First-principles data

CoNi$_{4}$Be$_{5}$ (R$\bar{3}$m, no. 166) / DFT-r2SCAN / heat of formation: -0.43 eV per atom
NaTa$_{9}$Bi$_{2}$ (P4/mmm, no. 123) / DFT-r2SCAN / theoretical density: 14.12 g cm⁻³ / E$_{coh}$: 6.47 eV per atom / total DOS at the Fermi energy: 0.73 per eV per atom
In$_{2}$SiSe$_{4}$ (I222, no. 23) / DFT-r2SCAN / ε$_{elec}$ from r2SCAN: 7.10
RbCu$_{9}$HgMnSb$_{4}$S$_{13}$ (C2, no. 5) / DFT-HSE06 / calculated smallest direct gap: 2.12 eV / theoretical density: 4.84 g cm⁻³ / energy above the convex hull of competing phases: 46 meV/atom
BaMoS$_{4}$ (I4$_{1}$/a, no. 88) / vdW-DF3-opt2 / volume: 27.6 Å³/atom
CsScTe$_{2}$ (I4/mcm, no. 140) / r2SCAN+rVV10 / volume: 39.6 Å³/atom
Ga$_{2}$MoO$_{6}$ (Pbcn, no. 60) / r2SCAN+rVV10 / theoretical density: 6.05 g cm⁻³ / E$_{coh}$: 5.33 eV per atom
NaRuSi (P4/nmm, no. 129) / DFT-r2SCAN / calculated E$_{gap}$: 0.00 eV
Mg2Ti3O8 (P63mc) / DFT-HSE06 / volume: 10.8 Å³/atom
RhPdGa (Pnma) / DFT-r2SCAN / heat of formation: -0.55 eV per atom
CuAu$_{7}$ (I4/mmm, no. 139) / DFT-r2SCAN / heat of formation: -0.01 eV per atom
wurtz-stannite Li$_{2}$CdGeO$_{4}$ / HSEsol / calculated smallest direct gap: 4.37 eV / theoretical density: 4.80 g cm⁻³ / energy above the convex hull of competing phases: -19 meV/atom
CdTiO3 (Pnma), (001) surface / DFT-r2SCAN / E$_{surf}$: 1.07 J/m2
Cu$_{14}$In$_{6}$Ga$_{7}$IrO$_{28}$ (P$\bar{3}$, no. 147) / r2SCANh / calculated E$_{gap}$: 1.69 eV
ordered Ga$_{0.5}$Al$_{0.5}$BO$_{3}$ (R$\bar{3}$, no. 148) / DFT-HSE06 / calculated E$_{gap}$: 7.06 eV
BaSrGe3 (Cmcm) / DFT-r2SCAN / net magnetic moment μ: 0.00 Bohr magnetons per atom
rhombohedral perovskite RbGeI$_{3}$ / r2SCAN+rVV10 / theoretical density: 4.34 g cm⁻³ / energy above the convex hull of competing phases: 33 meV/atom / E$_{coh}$: 2.71 eV per atom
Mn6Ge (C2/m) / DFT-r2SCAN / heat of formation: -0.07 eV per atom
BeAl$_{2}$SiP$_{4}$ (I$\bar{4}$2m, no. 121) / DFT-r2SCAN / theoretical density: 2.40 g cm⁻³ / energy above the convex hull of competing phases: 30 meV/atom / E$_{coh}$: 4.23 eV per atom
Ta$_{2}$NbB$_{6}$ (P6/mmm, no. 191) / DFT-r2SCAN / net magnetic moment μ: 0.00 Bohr magnetons per atom
ordered BeTe$_{0.25}$S$_{0.75}$ (Pmn2$_{1}$, no. 31), start: r²SCAN / G₀W₀@r2SCAN / smallest direct quasiparticle gap from G0W0 on top of r2SCAN: 4.65 eV / offset of the smallest direct gap above the band gap in G0W0 starting from r2SCAN: 0.15 eV
Li$_{2}$FeO$_{4}$ (Fd$\bar{3}$m, no. 227), start: r²SCAN / spin-polarised G₀W₀@r2SCAN / G0W0 quasiparticle energy of the lowest unoccupied d level measured from E$_{C}$ (r2SCAN start): 0.00 eV
MgScAlSe4 (Imma) / DFT-HSE06 / calculated smallest direct gap: 1.41 eV / calculated electronic band gap E$_{g}$ with SOC included: 1.27 eV
Al$_{2}$V$_{4}$O$_{9}$ (P$\bar{3}$c1, no. 165), (01$\bar{1}$1)-oriented surface / DFT-r2SCAN / E$_{surf}$: 1.72 J/m2
ottemannite Sn$_{2}$S$_{3}$ / DFT-HSE06 / calculated smallest direct gap: 1.32 eV / calculated electronic band gap E$_{g}$ with SOC included: 1.24 eV [experiment: band gap = 1.1 eV (single crystal, 300 K, indirect, XPS and IPES)]
Ba4Sb3O10 (Cm) / DFT-r2SCAN / theoretical density: 6.44 g cm⁻³ / energy above the convex hull of competing phases: 72 meV/atom / E$_{coh}$: 4.89 eV per atom
Re4CN (P-6m2) / DFT-r2SCAN / elastic shear modulus: 243 GPa / Young's modulus E: 612 GPa
Ni$_{2}$V$_{2}$O$_{7}$ (P$\bar{3}$, no. 147), (0001)-oriented surface / HSE06, as a correction to r2SCAN+rVV10 / HSE06 ionization potential: 9.74 eV / HSE06 electron affinity of the most stable surface: 7.29 eV
Tl2SrO4 (Pnma) / DFT-r2SCAN / theoretical density: 9.15 g cm⁻³ / energy above the convex hull of competing phases: -32 meV/atom / E$_{coh}$: 3.96 eV per atom
GdMg$_{7}$Hg$_{24}$SbTe$_{31}$ (R3m, no. 160) / r2SCAN+rVV10 / theoretical density: 7.00 g cm⁻³ / energy above the convex hull of competing phases: 32 meV/atom / E$_{coh}$: 2.17 eV per atom
AgCu$_{2}$TaTe$_{4}$ (P$\bar{4}$2m, no. 111), H at an interstitial site / r2SCAN, against HSE06's band edges / E$_{C}$ − E$_{D}$: 1.21 eV / E$_{A}$ − E$_{V}$: 0.81 eV / energy separation between the deepest defect level and the nearest band edge: 0.81 eV / formation energy of H_i⁺ at the VBM: 1.44 eV
Ta$_{4}$ReN$_{3}$ (Amm2, no. 38), (001)-oriented surface / DFT-r2SCAN / E$_{surf}$: 2.72 J/m2